## (101) surface of α-cristobalite SiO2 with 4.9 Q³ silanols/nm², band of the O-H stretch of weakly hydrogen-bonded OH bonded to Si (the higher in wavenumber of 2 such; one mode per cell) at the reacting site after the step La-O-H* + HfCl4 → La-O-HfCl3* + HCl (earlier: LaCp3 binds at O-H and loses Cp as CpH, then H2O replaces the grafted group's Cp with OH, releasing CpH (twice)), 1.6 nm² cell
rev-vdW-DF2 results
remark: not checked against measurements; the product may have lower forms
infrared intensity (per cell, field normal to the surface): 22 km/mol

## β-Si3N4(0001) with 6.0 NH2 and 6.0 NH per nm², band of the wag of CH2 bonded to two C (one mode per cell) at the reacting site after the step N-H* + Si(nPr)(OMe)3 → N-Si(nPr)(OMe)2* + MeOH, 1.5 nm² cell
PBEsol results
remark: not checked against measurements; the product may have lower forms; rough, from few k-points
infrared intensity (per cell, summed over both in-plane directions): 12 km/mol

## hydroxylated (0001) surface of α-Al2O3 at a bridging OH coverage of 15.3 nm⁻², band of the O-H stretch of hydrogen-bonded OH bonded to two Al (the highest in wavenumber of 4 such; one mode per cell) at the reacting site after the step O-H* + (O)2HfCl2* → (O)3HfCl* + HCl (earlier: HfCl4 binds at O-H and loses Cl as HCl, then the grafted group loses Cl as HCl to another O-H), 1.4 nm² cell
rev-vdW-DF2 results
remark: not checked against measurements; the product may have lower forms
infrared intensity (per cell, field normal to the surface): 1.8 km/mol

## Si (001) (2×1 phase, H-capped elsewhere), band of the Si-Si stretch of SiH2 bonded to two Si (mixed with the Si-Si stretch of SiH3 bonded to Si; one mode per cell) at the reacting site after the step Si2H6(g) → Si2H5* + H* (at the two atoms of one dimer (bare Si and bare Si)), 2.4 nm² cell
PBEsol results
remark: not checked against measurements; the product may have lower forms
infrared intensity (per cell, field normal to the surface): 0.0 km/mol

## amorphous InGaZnO4 with 6.9 OH per nm², band of the O-H stretch of hydrogen-bonded OH bonded to Al and In (one mode per cell) at the reacting site before the step O-AlCl2* + H2O → O-AlCl(OH)* + HCl (earlier: AlCl3 monomer binds at O-H and loses Cl as HCl), 1.2 nm² cell
rev-vdW-DF2 results
remark: not checked against measurements; one small patch, and a learned potential made the glass
infrared intensity (per cell, field normal to the surface): 180 km/mol

## bare Mo(110) surface, band of the rock of CH3 bonded to three Mo (the higher in wavenumber of 2 such; one mode per cell) at the reacting site before the step Me* + H* → CH4 (earlier: CH4 dissociates at a bond to H), 1.1 nm² cell
PBEsol results
remark: not checked against measurements
infrared intensity (per cell, field normal to the surface): 0.0 km/mol

## hydroxylated monoclinic HfO2(-111), with 2.3 terminal OH and 2.3 bridging OH per nm², band of the bend of OH bonded to two Hf (the 6th highest in wavenumber of 7 such; 2 modes per cell) at the reacting site before the step O-H* + O-Hf(OH)3* → (O)2Hf(OH)2* + H2O (earlier: HfCl4 binds at O-H and loses Cl as HCl, then H2O replaces the grafted group's Cl with OH, releasing HCl (three times)), 1.3 nm² cell
rev-vdW-DF2 results
remark: not checked against measurements
infrared intensity (per cell, field normal to the surface): 68 km/mol